*Rh(CH2CHCH2)3 → *Rh(CH2CHCH2)2(CH2CHCH) + *H on Rh(211) predosed with oxygen to 7.9 atoms nm⁻², in-plane cell area 1.78 nm² / harmonic transition-state theory on rev-vdW-DF2 (remark: this method missed its lab check on clean surfaces' barriers; may be too fast, as any rise to the separated fragments isn't counted) / log10 of the forward rate coefficient in s⁻¹ at 200 °C 10.3 / log10 of the forward rate coefficient in s⁻¹ at 300 °C 10.8 / log10 of the forward rate coefficient in s⁻¹ at 400 °C 11.1 / decadic logarithm of the reactive sticking coefficient at 300 °C in the absence of blocking by the layer 0.0